Calculations on a shorted capacitor of tetragonal (P4mm) PbTiO3 (001) between Ru(0001) electrodes (11 cation planes thick, ending in TiO2, hcp Ru strained to fit the film, abrupt single-domain model) with TASK on r2SCAN+rVV10 geometries (remark: not checked against measurements; a band edge is near the Fermi level in r2SCAN+rVV10, so carriers may spill into the film) yield an out-of-plane electric field in the film (negative if it opposes the polarization) of -1.2 MV/cm. Calculations on a shorted capacitor of polar (Pca21) Hf0.5Zr0.5O2 (001) between Mo(110) electrodes (8 cation planes thick, ordered alloy, bcc Mo strained to fit the film, abrupt single-domain model, polarization counted from cubic fluorite, with 1/2 H added for each outermost cation at its top interface, polarized toward the top interface) with PBEsol on r2SCAN+rVV10 geometries (remark: not checked against measurements) yield an out-of-plane electric field in the film (negative if it opposes the polarization) of 1.7 MV/cm. Calculations on a RuAl(110)/Pca2_1-Hf₀.₅Zr₀.₅O₂(001)/RuAl(110) heterostructure under short-circuit boundary conditions (8 cation planes thick, ordered alloy, CsCl-type RuAl strained to fit the film, abrupt single-domain model, polarization counted from cubic fluorite, with 1/2 O added and 1/2 H added for each outermost cation at its top interface, polarized away from the top interface) with PBEsol on r2SCAN+rVV10 geometries (remark: not checked against measurements) yield an out-of-plane electric field in the film (negative if it opposes the polarization) of 0.5 MV/cm. Calculations on a shorted capacitor of wurtzite GaN (0001) between IrO2-ended SrIrO3(001) electrodes (8 cation planes thick, cubic perovskite SrIrO3 strained to fit the film, single domain) with RPBE on r2SCAN+rVV10 geometries (remark: not checked against measurements; an electrode reconstructed; an interface reacted; sensitive to spin) yield an out-of-plane electric field in the film (negative if it opposes the polarization) of -0.9 MV/cm. Calculations on (0001)-oriented wurtzite Al₀.₈₆Sc₀.₁₄N between short-circuited (110)-oriented WSi₂ electrodes (8 cation planes thick, ordered alloy with zigzag chains of the rarer cation, tetragonal WSi2 strained to fit the film, abrupt single-domain model) with PBEsol on r2SCAN+rVV10 geometries (remark: not checked against measurements; the electrode is strained by up to 7.7%; an electrode reconstructed) yield an out-of-plane electric field in the film (negative if it opposes the polarization) of 2.2 MV/cm. With r2SCAN+rVV10, we obtain for a capacitor at V = 0 (film: wurtzite Zn₀.₆₇Mg₀.₃₃O (0001), both electrodes: ZrN (111) with Zr termination) (8 cation layers thick, ordered alloy with zigzag minority-cation chains, rock-salt ZrN strained to match the film, single domain) (remark: not checked against measurements; an interface reacted; carriers spilled into the film in r2SCAN+rVV10, so barriers and fields reflect a pinned band edge, not the interface) an out-of-plane electric field in the film (negative if it opposes the polarization) of -4.8 MV/cm. Calculations on a shorted capacitor of wurtzite Al0.67Sc0.33N (0001) between Ti-ended TiN(111) electrodes (8 cation planes thick, ordered alloy with zigzag chains of the rarer cation, rock-salt TiN strained to fit the film, single domain, with 1/3 O added for each outermost cation at its top interface, polarized away from the top interface) with LDA on r2SCAN+rVV10 geometries (remark: not checked against measurements; the electrode is strained by up to 5.6%; an interface reacted; sensitive to spin; carriers spilled into the film in r2SCAN+rVV10, so barriers and fields reflect a pinned band edge, not the interface) yield an out-of-plane electric field in the film (negative if it opposes the polarization) of 10.5 MV/cm. With r2SCAN+rVV10, we obtain for a shorted metal/AlN/metal structure ((0001)-oriented wurtzite film, Ru(0001) electrodes) (8 cation planes thick, hcp Ru strained to fit the film, abrupt single-domain model, with 1/3 N added for each outermost cation at its top interface, polarized away from the top interface) (remark: not checked against measurements) an out-of-plane electric field in the film (negative if it opposes the polarization) of 4.0 MV/cm. With PBEsol on r2SCAN+rVV10 geometries, we obtain for a shorted capacitor of tetragonal (P4mm) PbZr0.5Ti0.5O3 (001) between Al(001) electrodes (16 cation planes thick, ending in (Zr,Ti)O2 below and PbO above, ordered alloy, fcc Al strained to fit the film, abrupt single-domain model, polarized toward the top interface) (remark: not checked against measurements; an electrode reconstructed; carriers spilled into the film in r2SCAN+rVV10, so barriers and fields reflect a pinned band edge, not the interface) an out-of-plane electric field in the film (negative if it opposes the polarization) of 2.7 MV/cm. Calculations on an orthorhombic (Pca2_1) HfO₂(001) ferroelectric capacitor with Cr(110) electrodes at zero bias (8 cation layers in the film, Cr (bcc, Im-3m) strained to the film's in-plane lattice, sharp-interface monodomain model, P defined with respect to cubic fluorite) with RPBE on r2SCAN+rVV10 geometries (remark: not checked against measurements; the electrode is strained by up to 5.4%; sensitive to spin) yield an out-of-plane electric field in the film (negative if it opposes the polarization) of 0.9 MV/cm. With RPBE on r2SCAN+rVV10 geometries, we obtain for a shorted capacitor of wurtzite AlN (0001) between Pt(111) electrodes (8 cation planes thick, fcc Pt strained to fit the film, single domain, with 1/3 O added for each outermost cation at its top interface, polarized away from the top interface) (remark: not checked against measurements; an electrode reconstructed; an interface reacted) an out-of-plane electric field in the film (negative if it opposes the polarization) of 0.8 MV/cm. Calculations on a wurtzite Ga₀.₆₇Sc₀.₃₃N(0001) capacitor with short-circuited Rh(111) electrodes (8-cation-layer monodomain film, zigzag-chain ordering of the minority cation, abrupt interfaces, face-centered cubic rhodium strained to match) with PBEsol on r2SCAN+rVV10 geometries (remark: not checked against measurements) yield an out-of-plane electric field in the film (negative if it opposes the polarization) of 1.6 MV/cm. With r2SCAN+rVV10, we obtain for an orthorhombic (Pca2_1) ZrO₂(001) ferroelectric capacitor with W(110) electrodes at zero bias (N = 8 cation planes, bcc W electrodes strained to the film lattice, abrupt monodomain model, P from the cubic (Fm-3m) fluorite reference, top interface modified by −1/2 O and +1/2 F per outermost cation, P toward the top interface) (remark: not checked against measurements) an out-of-plane electric field in the film (negative if it opposes the polarization) of -0.2 MV/cm. With RPBE on r2SCAN+rVV10 geometries, we obtain for an orthorhombic (Pca2_1) HfO₂(111) ferroelectric capacitor with Ru(0001) electrodes at zero bias (6 cation planes thick, hcp Ru strained to fit the film, abrupt single-domain model, polarization counted from cubic fluorite, with 1/2 H added for each outermost cation at its top interface, polarized toward the top interface) (remark: not checked against measurements) an out-of-plane electric field in the film (negative if it opposes the polarization) of 0.8 MV/cm. Calculations on a shorted capacitor of polar (Pca21) Hf0.5Zr0.5O2 (001) between W(110) electrodes (8 cation planes thick, ordered alloy, bcc W strained to fit the film, abrupt single-domain model, polarization counted from cubic fluorite, with La in place of all the outermost cations and 1/2 O removed for each outermost cation at its top interface, polarized toward the top interface) with LDA on r2SCAN+rVV10 geometries (remark: not checked against measurements) yield an out-of-plane electric field in the film (negative if it opposes the polarization) of 0.5 MV/cm. Calculations on a shorted capacitor of wurtzite Al0.86B0.14N (0001) between N-ended TaN(111) electrodes (8 cation planes thick, ordered alloy with zigzag chains of the rarer cation, rock-salt TaN strained to fit the film, single domain) with RPBE on r2SCAN+rVV10 geometries (remark: not checked against measurements; an electrode reconstructed; an interface reacted) yield an out-of-plane electric field in the film (negative if it opposes the polarization) of 3.6 MV/cm. Calculations on (001)-oriented polar orthorhombic Hf₀.₅Zr₀.₅O₂ (space group Pca2_1) between short-circuited zirconium-terminated ZrB₂(0001) electrodes (8 cation layers thick, ordered alloy, AlB₂-type ZrB₂ strained to match the film, abrupt interfaces, single domain, polarization relative to cubic fluorite) with r2SCAN+rVV10 (remark: not checked against measurements; the film became distorted at an interface) yield an out-of-plane electric field in the film (negative if it opposes the polarization) of -4.1 MV/cm. Calculations on a wurtzite Al₀.₆₇Sc₀.₃₃N(0001) capacitor with short-circuited Pt(111) electrodes (8 cation monolayers, zigzag cation ordering, fcc Pt electrodes strained to the film's in-plane lattice, abrupt single-domain, electrode metal of the first plane at the top interface swapped for Ta, P pointing from the top interface toward the bottom one) with PBEsol on r2SCAN+rVV10 geometries (remark: not checked against measurements; an electrode reconstructed) yield an out-of-plane electric field in the film (negative if it opposes the polarization) of 7.7 MV/cm. With LDA on r2SCAN+rVV10 geometries, we obtain for a shorted capacitor of wurtzite Al0.67Sc0.33N (0001) between Mo(110) electrodes (8 cation planes thick, ordered alloy with zigzag chains of the rarer cation, bcc Mo strained to fit the film, single domain, with 1/3 F added for each outermost cation at its top interface, polarized toward the top interface) (remark: not checked against measurements) an out-of-plane electric field in the film (negative if it opposes the polarization) of 1.7 MV/cm. With RPBE on r2SCAN+rVV10 geometries, we obtain for an orthorhombic (Pca2_1) Hf₀.₅Zr₀.₅O₂(111) ferroelectric capacitor with Ru(0001) electrodes at zero bias (6 cation planes thick, ordered alloy, hcp Ru strained to fit the film, abrupt single-domain model, polarization counted from cubic fluorite, with Hf in place of all the outermost cations at its top interface, polarized away from the top interface) (remark: not checked against measurements) an out-of-plane electric field in the film (negative if it opposes the polarization) of 1.8 MV/cm. With r2SCAN+rVV10, we obtain for a shorted capacitor of wurtzite ZnO (0001) between Ag(111) electrodes (8 cation planes thick, fcc Ag strained to fit the film, abrupt single-domain model) (remark: not checked against measurements; sensitive to the k-mesh; a band edge is near the Fermi level in r2SCAN+rVV10, so carriers may spill into the film) an out-of-plane electric field in the film (negative if it opposes the polarization) of -1.9 MV/cm. Calculations on (001)-oriented polar orthorhombic Hf₀.₅Zr₀.₅O₂ (space group Pca2_1) between short-circuited titanium-terminated TiN(111) electrodes (8 cation planes thick, ordered alloy, rock-salt TiN strained to fit the film, single domain, polarization counted from cubic fluorite, with Al in place of all the outermost cations and 1/2 O removed for each outermost cation at its top interface, polarized away from the top interface) with TASK on r2SCAN+rVV10 geometries (remark: not checked against measurements; the film became distorted at an interface) yield an out-of-plane electric field in the film (negative if it opposes the polarization) of -7.0 MV/cm. Calculations on a short-circuited metal-insulator-metal stack of Ir(110), monoclinic P21/c ZrO₂(001) and Ir(110) (8 cation planes, film clamped to the polar phase's lattice, twofold axis a along the polar phase's long axis, fcc Ir strained to the film, abrupt single-domain model) with RPBE on r2SCAN+rVV10 geometries (remark: not checked against measurements) yield an out-of-plane electric field in the film (magnitude) of 0.0 MV/cm. Calculations on a shorted capacitor of polar (Pca21) HfO2 (001) between Ti-ended TiN(111) electrodes (8 cation planes thick, rock-salt TiN strained to fit the film, abrupt single-domain model, polarization counted from cubic fluorite, with 1/2 O added and 1/2 H added for each outermost cation at its top interface, polarized away from the top interface) with PBEsol on r2SCAN+rVV10 geometries (remark: not checked against measurements) yield an out-of-plane electric field in the film (negative if it opposes the polarization) of 0.8 MV/cm. Calculations on a capacitor at V = 0 (film: wurtzite Zn₀.₆₇Mg₀.₃₃O (0001), both electrodes: RhAl (001) with Rh termination) (thickness 8 cation layers, zigzag-chain ordering of the minority cation, RhAl in the CsCl structure strained to the film's in-plane lattice, single domain, abrupt interfaces) with RPBE on r2SCAN+rVV10 geometries (remark: not checked against measurements; the electrode is strained by up to 5.8%; a band edge may be pinned at the Fermi level) yield an out-of-plane electric field in the film (negative if it opposes the polarization) of 1.3 MV/cm. Calculations on a shorted capacitor of polar (Pca21) ZrO2 (001) between Mo(110) electrodes (8 cation planes thick, bcc Mo strained to fit the film, abrupt single-domain model, polarization counted from cubic fluorite, with 1/2 N added for each outermost cation at its top interface, polarized toward the top interface) with TASK on r2SCAN+rVV10 geometries (remark: not checked against measurements) yield an out-of-plane electric field in the film (negative if it opposes the polarization) of -3.4 MV/cm. Calculations on a capacitor at V = 0 (film: wurtzite Al₀.₈₆Sc₀.₁₄N (0001), both electrodes: VN (111) with N termination) (8 cation layers thick, ordered alloy with minority cations in zigzag chains, rock-salt VN strained to match the film, abrupt interfaces, single domain) with RPBE on r2SCAN+rVV10 geometries (remark: not checked against measurements; an electrode reconstructed) yield an out-of-plane electric field in the film (negative if it opposes the polarization) of 0.8 MV/cm. Calculations on an MFM capacitor of tetragonal (P4mm) PbZr₀.₅Ti₀.₅O₃ (001) with its Co-terminated CoAl(001) top and bottom electrodes shorted (16 cation planes thick, ending in (Zr,Ti)O2 below and PbO above, ordered alloy, CsCl-type CoAl strained to fit the film, abrupt single-domain model, polarized toward the top interface) with PBEsol on r2SCAN+rVV10 geometries (remark: not checked against measurements; sensitive to spin) yield an out-of-plane electric field in the film (negative if it opposes the polarization) of -2.6 MV/cm. Calculations on a shorted capacitor of polar (Pca21) ZrO2 (001) between WSi2(110) electrodes (8 cation planes thick, tetragonal WSi2 strained to fit the film, abrupt single-domain model, polarization counted from cubic fluorite) with TASK on r2SCAN+rVV10 geometries (remark: not checked against measurements; the electrode is strained by up to 7.2%) yield an out-of-plane electric field in the film (negative if it opposes the polarization) of 6.7 MV/cm. Calculations on a short-circuited CoSi₂(001)/Hf₀.₅Zr₀.₅O₂(001)/CoSi₂(001) capacitor with a ferroelectric Pca2_1 film and Si-terminated electrodes (8 cation planes thick, ordered alloy, fluorite-type CoSi2 strained to fit the film, abrupt single-domain model, polarization counted from cubic fluorite, with 1/2 O added for each outermost cation at its top interface, polarized toward the top interface) with LDA on r2SCAN+rVV10 geometries (remark: not checked against measurements; the electrode is strained by up to 5.1%) yield an out-of-plane electric field in the film (negative if it opposes the polarization) of -1.9 MV/cm. Calculations on (001)-oriented polar orthorhombic Hf₀.₅Zr₀.₅O₂ (space group Pca2_1) between short-circuited oxygen-terminated IrO₂(100) electrodes (8 cation planes thick, ordered alloy, rutile IrO2 strained to fit the film, abrupt single-domain model, polarization counted from cubic fluorite, with 1/2 O removed and 1/2 F added for each outermost cation at its top interface, polarized away from the top interface) with RPBE on r2SCAN+rVV10 geometries (remark: not checked against measurements) yield an out-of-plane electric field in the film (negative if it opposes the polarization) of -6.4 MV/cm. Calculations on an orthorhombic (Pca2_1) HfO₂(001) ferroelectric capacitor with Mo(110) electrodes at zero bias (8 cation planes thick, bcc Mo strained to fit the film, abrupt single-domain model, polarization counted from cubic fluorite, with 1/2 H added for each outermost cation at its top interface, polarized toward the top interface) with LDA on r2SCAN+rVV10 geometries (remark: not checked against measurements) yield an out-of-plane electric field in the film (negative if it opposes the polarization) of 1.8 MV/cm.